Calculated properties

rhombohedral In4P3N (R3m, No. 160) by r2SCAN meta-GGA => density of states within about 0.2 eV of the Fermi energy 0.045 states/eV per atom
ZrNbSn (I4/mmm) by DFT-LDA => density of states within about 0.2 eV of the Fermi energy 0.550 states/eV per atom
tetragonal ordered GdAs0.2Sb0.8 (I4/mmm, No. 139) by MS-PBEl => density of states within about 0.2 eV of the Fermi energy 0.124 states/eV per atom, degree of spin polarisation around EF 32.12 %, largest local magnetic moment (spin contribution) 6.864 μ_B
Lu2Ni2GeSi (P-6m2), on the lattice of La2Ni2GeSi by WC => density of states within about 0.2 eV of the Fermi energy 0.840 states/eV per atom
cubic Sc4Sb3Se (Pm-3m, No. 221) by DFT (PBEsol) => density of states within about 0.2 eV of the Fermi energy 0.299 states/eV per atom, VRH shear modulus G 42.41 GPa, Hill Young's modulus EH 107.2 GPa, C11 177.7 GPa, C12 24.89 GPa, C44 27.98 GPa
orthorhombic VRuAgAu (Pmmm, No. 47) by r2SCAN meta-GGA (remark: doubtful) => density of states within about 0.2 eV of the Fermi energy 0.471 states/eV per atom, avg. Fermi velocity vF 3.232 10⁵ m/s, degree of spin polarisation around EF 78.13 %, largest local magnetic moment (spin contribution) 2.010 μ_B
TiTaAl2 (P2/m) by r2SCAN meta-GGA => density of states within about 0.2 eV of the Fermi energy 0.810 states/eV per atom, avg. Fermi velocity vF 3.039 10⁵ m/s
rhombohedral Sc2Au2C (R-3m, No. 166) by DFT (PBEsol) => density of states within about 0.2 eV of the Fermi energy 0.266 states/eV per atom, VRH shear modulus G 42.02 GPa, Hill Young's modulus EH 112.9 GPa, C11 157.7 GPa, C12 85.31 GPa, C13 96.14 GPa